Simulation summary

[r2SCAN+rVV10] monoclinic ZrO2, space group P21/c, doped with magnesium (3.12% of cation sites) and containing 1.56% compensating oxygen vacancies, epitaxial constraint: polar phase (111), biaxial strain +2%, orientation of lowest energy for this phase, 1 SQS, Zr31MgO63: average Bader charge of Mg = 1.77 e, average Bader charge of Zr = 2.67 e, average Bader charge of O = -1.34 e
[r2SCAN+rVV10] monoclinic Hf0.5Zr0.5O2, space group P21/c, doped with magnesium (3.12% of cation sites) and containing 1.56% compensating oxygen vacancies, epitaxial constraint: polar phase (111), biaxial strain -1%, orientation of lowest energy for this phase, 1 SQS, Zr16Hf15MgO63 (remark: the monoclinic phase is strongly distorted): average Bader charge of Mg = 1.77 e, average Bader charge of Hf = 2.73 e, average Bader charge of Zr = 2.69 e, average Bader charge of O = -1.36 e
[r2SCAN+rVV10] t-HfO2:Mg (P42/nmc) with 3.12% Mg on the cation sublattice and 1.56% charge-compensating V_O on the O sublattice, epitaxial constraint: polar phase (111), biaxial strain -3%, orientation of lowest energy for this phase, 1 SQS, Hf31MgO63 (remark: the tetragonal cell is distorted, and is tetragonal only on average): average Bader charge of Mg = 1.77 e, average Bader charge of Hf = 2.72 e, average Bader charge of O = -1.37 e